| Compound | Theory | Remark | Result |
|---|---|---|---|
| (ZnO)0.595(SnO2)0.324(Ga2O3)0.081 glass | r2SCAN+rVV10 | a learned potential made the glass; this method failed its lab check; its conductivities tend to be low | κ_AF at 100 K 0.450 W m-1 K-1; κ_AF at 150 K 0.588 W m-1 K-1; κ_AF at 200 K 0.681 W m-1 K-1; κ_AF at 250 K 0.745 W m-1 K-1; κ_AF at 400 K 0.842 W m-1 K-1; κ_AF at 500 K 0.871 W m-1 K-1 |
| amorphous Mg36Al33Si31 oxide | r2SCAN+rVV10 | a learned potential made the glass; this method failed its lab check; its conductivities tend to be low | κ_AF at 100 K 0.534 W m-1 K-1; κ_AF at 150 K 0.801 W m-1 K-1; κ_AF at 200 K 0.989 W m-1 K-1; κ_AF at 250 K 1.12 W m-1 K-1; κ_AF at 400 K 1.33 W m-1 K-1; κ_AF at 500 K 1.40 W m-1 K-1 |
| Si0.63Al0.37O1.343N0.315 glass | r2SCAN+rVV10 | a learned potential made the glass; this method failed its lab check; its conductivities tend to be low | κ_AF at 600 K 1.33 W m-1 K-1 |
| (SiO2)0.63(ZnO)0.19(TiO2)0.18 glass | r2SCAN+rVV10 | a learned potential made the glass; this method failed its lab check; its conductivities tend to be low | κ_AF at 600 K 0.922 W m-1 K-1 |
| (SiO2)0.583(MgO)0.375(Al2O3)0.042 glass | r2SCAN+rVV10 | a learned potential made the glass; this method failed its lab check; its conductivities tend to be low | κ_AF at 100 K 0.474 W m-1 K-1; κ_AF at 150 K 0.684 W m-1 K-1; κ_AF at 200 K 0.829 W m-1 K-1; κ_AF at 250 K 0.931 W m-1 K-1; κ_AF at 400 K 1.10 W m-1 K-1; κ_AF at 500 K 1.16 W m-1 K-1 |
| Si73C27 glass (at.%, ρ = 2.223 g/cm³) | r2SCAN+rVV10 | a learned potential made the glass; this method failed its lab check; its conductivities tend to be low | κ_AF at 600 K 0.769 W m-1 K-1 |
| (Ta2O5)0.559(Al2O3)0.243(BaO)0.198 glass | r2SCAN+rVV10 | a learned potential made the glass; this method failed its lab check; its conductivities tend to be low | κ_AF at 100 K 0.321 W m-1 K-1; κ_AF at 150 K 0.432 W m-1 K-1; κ_AF at 200 K 0.513 W m-1 K-1; κ_AF at 250 K 0.573 W m-1 K-1; κ_AF at 400 K 0.679 W m-1 K-1; κ_AF at 500 K 0.715 W m-1 K-1 |
| amorphous C79B12H9 at 2.801 g/cm³ | r2SCAN+rVV10 | a learned potential made the glass; the glass is under strong stress; this method failed its lab check; its conductivities tend to be low | κ_AF at 600 K 3.09 W m-1 K-1 |